Cu2CdGeS2Te2 (space group Fmm2), +0.75% uniaxial strain along [001] / HSE06 / volume 24.3 Å³/atom
ordered Ge<sub>0.875</sub>Si<sub>0.125</sub> (space group P-4m2, no. 115), uniaxial strain ε = +2% along [100] / LDA / volume 22.5 Å³/atom
BNH<sub>5</sub>F (space group Cmc2<sub>1</sub>, no. 36) / rev-vdW-DF2 (remark: doubtful: two programs disagree under rev-vdW-DF2) / volume 8.0 Å³/atom
Pb<sub>4</sub>ZnSeTe<sub>4</sub> (space group I4/mmm, no. 139) / r2SCAN / volume 32.8 Å³/atom